DFT results

When the (Sc_{Hf}–W_{Hf}) defect complex in monoclinic HfO2 [P21/c] (spin-1/2 center with charge 0 and roughly C1 symmetry) is calculated with DD-PBE0 on HSE06 geometries, the total spin-up minus spin-down population of the Hf atoms is 0.03 electrons, the total spin-up minus spin-down population of the O atoms is 0.21 electrons, the total spin-up minus spin-down population of the Sc atoms is 0.00 electrons and the total spin-up minus spin-down population of the W atoms is 0.76 electrons.